DFT results

r2SCAN gives the (0001) face of α-magnesium antimonide a valence band maximum below the vacuum level of 4.1 eV. In the lab, Mg3Sb2 (P-3m1) shows an ionisation energy of 3.8 eV (photoemission threshold).

r2SCAN gives benitoite-type barium zirconium silicate an incompressibility of 109 GPa.

r2SCAN+rVV10 gives MgHgTe2 in R3m an incompressibility of 41 GPa.

r2SCAN gives Ba2GeAs2 in P2_1/c a calculated energy gap of 0.7 eV.

r2SCAN predicts that the (10-17) surface of Hf3ZrC2 in R-3m has a specific surface energy of 2.4 J m-2.

HSE06 gives SbClOF8 in Pna2_1 a calculated minimum vertical gap between the valence and conduction bands of 5.98 eV.

PBEsol gives Rb3Hg4Bi2 in C2/m a magnetic moment per atom of 0.0 Bohr magnetons per atom.

HSE06 predicts that ordered MgSe0.5S0.5 in R-3m has a calculated energy gap of 2.9 eV.

r2SCAN gives Ca4Ti4O11 in P1 a formation energy of -3.3 eV/atom.

r2SCAN predicts that ordered ZnGe0.5Si0.5P2 in I-4 has a density ρ of 3.80 g/cm³, an energy relative to the most stable decomposition products of 0 meV per atom and a cohesive energy of 3.48 eV/atom.

the RPA on the volume (on r2SCAN's orbitals) predicts that magnesium hexafluorogermanate (MgGeF6) in R-3 has a RPA equilibrium volume of 11.83 Å3/atom.

PBEsol+DMFT at 600 K with U = 5.1 eV and a fixed double counting, paramagnetic gives TaCo2Pd in R-3m (u: 5.1, double counting: fixed, kelvin: 600) a gap in the paramagnetic DMFT spectral function of 0.0 eV, an effective mass enhancement from dynamical mean-field theory of 1.40, a DMFT electronic specific heat coefficient per formula unit of 14.7 mJ/(mol K²), a maximum persistent local magnetic moment along one axis in the paramagnetic state (DMFT) of 0.30 Bohr magnetons and a maximum instantaneous local moment along a single axis (DMFT) of 1.46 Bohr magnetons.